First-principles data

- beta-quartz silica: PET-OMat-S (machine-learned potential) total energy with respect to the C2221 structure 11.56 meV per atom